First-principles data

With hybrid DFT (HSE06), we obtain for a-InGaZnO (In:Ga:Zn = 2:1:2) with one O atom replaced by N (at an O site originally bonded to Zn at 1.97 Å, In at 2.04 Å, In at 2.09 Å) (remark: a learned potential made the glass; not checked against measurements, and a related check on crystals missed; one site in one model) an E(+/-) - E_VBM of 1.95 eV. Calculations on an adatom of Cu on free-standing monolayer 2H-MoSe2 with hybrid DFT (HSE06) (remark: such values missed their lab check) yield an E(+/0) - E_VBM of 1.22 eV, an E_CBM - E(+/0) of 0.76 eV and a vacuum-aligned ε(+1/0) of -4.50 eV. Calculations on monolayer 1T-ZrS2 (free-standing) containing O2_S with hybrid DFT (HSE06) (remark: the same atoms are lower as another defect; one charge is never the lowest in HSE06 (negative U); such values missed their lab check) yield an E(2+/+) - E_VBM of 0.39 eV, an E_CBM - E(2+/+) of 1.66 eV and a vacuum-aligned ε(+2/+1) of -6.71 eV. Calculations on interstitial Ru in wurtzite GaN (space group P63mc) (net spin 1 μB at charge +1 and 0 μB at charge 0, in a metastable form at charge 0) with DD-r2SCAN (remark: one charge is never the lowest (negative U)) yield an E(+/0) - E_VBM of 3.52 eV and an E_CBM - E(+/0) of 0.17 eV. Calculations on a substitutional Y impurity at the Sn site (YSn) in rutile SnO2 (space group P4_2/mnm) with DD-RSH-CAM (remark: a lower state may be missing; the host's gap may be too wide; this method missed its lab check) yield an E(0/-) - E_VBM of 1.76 eV and an E_CBM - E(0/-) of 2.38 eV. With r2SCAN with HSE06 band edges, we obtain for a substitutional H impurity at the N site (HN) in orthorhombic Si2CN4 (space group Aea2) (on the 8b site with 1 C neighbours at a mean 1.21 Å) (remark: the host's gap may be too narrow) an E(2+/0) - E_VBM of 1.11 eV and an E_CBM - E(2+/0) of 4.66 eV. With hybrid DFT (HSE06), we obtain for Ga-site Cu in free-standing GaS single layer (remark: such values missed their lab check) an E(0/-) - E_VBM of 1.74 eV, an E_CBM - E(0/-) of 1.50 eV, a vacuum-aligned ε(0/-1) of -5.04 eV, an E(-/2-) - E_VBM of 2.85 eV, an E_CBM - E(-/2-) of 0.39 eV and a vacuum-aligned ε(-1/-2) of -3.92 eV. With hybrid DFT (HSE06), we obtain for an oxygen divacancy (VO–VO) in orthorhombic Si2N2O (space group Cmc2_1) (in its lowest form at each charge) (remark: not checked against measurements) an E(0/-) - E_VBM of 5.19 eV, a linear pressure coefficient of ε(0/-1) − E_VBM of 22 meV/GPa and a pressure coefficient of the depth of the (0/-1) charge transition level below the conduction band edge of 36 meV/GPa. Calculations on nitrogen substituting for oxygen in amorphous indium zinc oxide with In:Zn = 1:1 (at an O site originally bonded to Zn at 1.92 Å, Zn at 1.96 Å, Zn at 2.04 Å, In at 2.21 Å) with DFT (r2SCAN) (remark: a learned potential made the glass; not checked against measurements, and a related check on crystals missed; one site in one model; includes a lasting rearrangement of the glass; in a larger cell the conduction band may take its electrons) yield an E(+/-) - E_VBM of 0.88 eV. Calculations on the nitrogen-on-oxygen substitutional defect in InGaZnO4 (amorphous) (at an O site originally bonded to Ga at 1.83 Å, Zn at 1.93 Å, Zn at 1.96 Å) with hybrid DFT (HSE06) (remark: a learned potential made the glass; not checked against measurements, and a related check on crystals missed; one site in one model; includes a lasting rearrangement of the glass) yield an E(+/-) - E_VBM of 1.53 eV. Calculations on a substitutional Co impurity at the Ti site (CoTi) in cubic SrTiO3 with hybrid DFT (HSE06) (remark: less sure for a partly filled d or f shell; the host's gap is unsure; this method missed its lab check) yield an E(-/2-) - E_VBM of 1.61 eV and an E_CBM - E(-/2-) of 1.72 eV. With DFT (r2SCAN), we obtain for a substitutional P impurity at the Si site (PSi) in β-Si3N4 (net spin 1 μB at charge -2 and 0 μB at charge -3) (remark: it has rearranged away from the named sites; one charge is never the lowest (negative U); this method missed its lab check) an E(2-/3-) - E_VBM of 4.08 eV and an E_CBM - E(2-/3-) of 0.91 eV. Calculations on the O-vacancy pair (OP–VGa) in zincblende GaP (in its lowest form at each charge) with DFT (r2SCAN) (remark: not checked against measurements) yield an E(-/2-) - E_VBM of 0.63 eV, a linear pressure coefficient of ε(-1/-2) − E_VBM of -8 meV/GPa and a pressure coefficient of the depth of the (-1/-2) charge transition level below the conduction band edge of -12 meV/GPa. Calculations on O on an outer site of N in free-standing monolayer MoSi2N4 with rev-vdW-DF2 (remark: depends on the cell's size; such values missed their lab check) yield an E(0/-) - E_VBM of 1.98 eV, an E_CBM - E(0/-) of -0.21 eV and a vacuum-aligned ε(0/-1) of -3.60 eV. Calculations on a vacancy on an inner site of N in free-standing monolayer WSi2N4 with dielectric-dependent range-separated hybrid r2SCAN (remark: such values missed their lab check) yield an E(+/0) - E_VBM of 1.27 eV, an E_CBM - E(+/0) of 1.99 eV, a vacuum-aligned ε(+1/0) of -4.53 eV, an E(0/-) - E_VBM of 2.01 eV, an E_CBM - E(0/-) of 1.25 eV and a vacuum-aligned ε(0/-1) of -3.78 eV. With DFT (r2SCAN), we obtain for Cu_i in amorphous GeS2 (mean over cells' lowest sites) (remark: not checked against measurements; a learned potential made the glass; the guest binds to a flaw of the glass in some cells; a charge between them is left out, as it didn't stay on the guest) an E(+/-) - E_VBM of 0.61 eV.